First-principles data

1. MgSc₂Pd₃ intermetallic in P4/mmm, uniaxially strained by +1.2% along [110]: PBEsol lowest ω_opt(Γ) (< 0 if imaginary) 81.90 cm⁻¹
2. PbMgZn2Se2Te2 in Cm: HSE06 lowest ω_opt(Γ) (< 0 if imaginary) 41.10 cm⁻¹
3. ordered In₀.₅Ga₀.₅S₀.₇₅Se₀.₂₅ in R3m, (0001) biaxial strain, ε = +1%: rVV10 lowest ω_opt(Γ) (< 0 if imaginary) 20.68 cm⁻¹
4. AgBaSeF in P4/nmm, uniaxially strained by +3% along [100]: HSE06 lowest ω_opt(Γ) (< 0 if imaginary) 45.69 cm⁻¹
5. V2SSe2Te in P3m1: r2SCAN+rVV10 lowest ω_opt(Γ) (< 0 if imaginary) 16.26 cm⁻¹
6. SnB₂TiS₆ in R3̄, (0001) biaxial strain, ε = -0.5%: PBEsol lowest ω_opt(Γ) (< 0 if imaginary) 33.29 cm⁻¹
7. scandium yttrium aluminum nitride Sc₂YAl₃N₆ in P3m1: PET-MAD-S 1.6 (machine-learned potential) lowest ω_opt(Γ) (< 0 if imaginary) 101.9 cm⁻¹, directionally averaged lattice thermal conductivity κ_L at room temperature 9.324 W/(m K), lattice thermal conductivity κ_⊥ (normal to c) at room temperature 9.338 W/(m K), lattice contribution to the c-axis thermal conductivity at room temperature 9.298 W/(m K), mean phonon thermal conductivity κ_ph at room temperature, excluding phonon-isotope scattering 9.326 W/(m K)
8. titanium iron cobalt silicide TiFeCoSi in F4̄3m, (001) biaxial strain, ε_∥ = +1.5%, ε_⊥ = 0: MACE-MPA-0 (machine-learned potential) lowest ω_opt(Γ) (< 0 if imaginary) 217.2 cm⁻¹
9. barium vanadium nitride BaVN₃ in Cmcm, under 4 GPa pressure: HSE06 lowest ω_opt(Γ) (< 0 if imaginary) -409.7 cm⁻¹
10. tantalum oxide Ta₂O₅ in Cmmm, (100) biaxial strain, ε = +2.4%: PBEsol lowest ω_opt(Γ) (< 0 if imaginary) -216.4 cm⁻¹
11. Ta₂Mo intermetallic in P4/nmm: GAM lowest ω_opt(Γ) (< 0 if imaginary) 88.17 cm⁻¹
12. β-Si₃N₄: r²SCAN lowest ω_opt(Γ) (< 0 if imaginary) 185.0 cm⁻¹
13. 1T-SiTe₂ in P3̄m1, uniaxially strained by +2% along [112̄0]: HSE06+D3(BJ) lowest ω_opt(Γ) (< 0 if imaginary) 87.88 cm⁻¹
14. HgMg3Te4 in Amm2, +1% uniaxial strain along [001]: PBEsol lowest ω_opt(Γ) (< 0 if imaginary) 23.10 cm⁻¹
15. Sr₂ZnAl₇ intermetallic in P4̄m2: PBEsol lowest ω_opt(Γ) (< 0 if imaginary) 57.26 cm⁻¹, phonon resistivity ρ_ph perpendicular to c at room temperature 13.72 micro-ohm cm, e-ph coupling constant 0.281, conduction-electron mean free path at room temperature 12.67 nm
16. gallium nitride GaN, sheared by +4.5% between the [11̄00] and [112̄0] axes: PBEsol+D4 lowest ω_opt(Γ) (< 0 if imaginary) 133.3 cm⁻¹